Calculated properties

DFT (PBE) gives La$_2$MoFeGe$_2$ (No. 115) (cell parameters taken from La$_2$MoFeSi$_2$) a mean distance to the nearest neighbour of 2.740 Å and a mean distance from the Ge site to its 4 nearest neighbours of 2.576 Å.

PBE+D4 gives CaZn$_3$O$_4$ (No. 121) a calculated smallest direct gap of 1.496 eV.

PET-OMat-S (machine-learned potential) predicts that La$_3$Pt (No. 194) has a volume of 29 Å³/atom.

Stillinger-Weber (force field) predicts that monoclinic ordered CdS₀.₂₅Se₀.₂₅Te₀.₅ (#6) (under biaxial strain of +2.4% in the (001) plane) has an energy relative to the unstrained cell of 9.657 meV/atom and a mean in-plane stress, positive in tension of 2.111 GPa.

DFT (PBEsol) predicts that Nb$_4$CN$_3$ (No. 44) (+1.2% strain applied along the [010] axis) has a volume of 11 Å³/atom.

DFT (PBEsol) predicts that ordered Sc$_{0.6}$In$_{0.4}$N (No. 166) ((0001) in-plane biaxial strain of +3%) has a strain normal to the (0001) plane of -1.634 %.

DFT (PBE) gives C11b niobium disilicide a lowest optical phonon at the zone centre (negative if imaginary) of 253.8 cm⁻¹.

PBE+U predicts that inverse trirutile Cr$_2$TeO$_6$ has a magnetic moment of 0.0 μB/atom.

DFT (PBEsol) predicts that B2 CoAl (Pm-3m) (on the lattice of CoFe) has a density of states within about 0.2 eV of the Fermi level of 0.457 states/eV per atom, a mean Fermi velocity of 3.230 10⁵ m/s, a shear modulus (Hill average) of 134.8 GPa, a Young's modulus (Hill average) of 334.7 GPa, an elastic constant C11 of 350.2 GPa and an elastic constant C12 of 148.9 GPa. In experiments on unstrained CoAl (B2, Pm-3m), the Young's modulus is 294 GPa.

r²SCAN+rVV10 predicts that Hf$_3$SnSe$_8$ (No. 164) has a calculated band gap of 0.6 eV.

DFT (PBEsol) predicts that MnFe$_3$N (No. 123) has a density of states within about 0.2 eV of the Fermi level of 1.124 states/eV per atom, a spin polarisation near the Fermi level of -33.37 % and a largest spin moment on one atom of 2.949 μB.

DFT (PBEsol) predicts that Mo$_2$NbN$_3$ (No. 174) (cell parameters taken from Ta$_2$NbN$_3$) has a density of states within about 0.2 eV of the Fermi level of 0.832 states/eV per atom.

Stillinger-Weber (force field) predicts that Cd3HgSeSTe2 (P3m1) has a volume of 30 Å³/atom.

DFT (PBEsol) gives ScVH$_2$ (No. 47) a calculated band gap of 0.0 eV.

DFT (PBE) predicts that beta-trilithium nitride has a calculated smallest direct gap of 2.200 eV.

PET-OMat-S (machine-learned potential) predicts that NbSiC$_2$ (No. 115) has a bulk modulus of 184 GPa.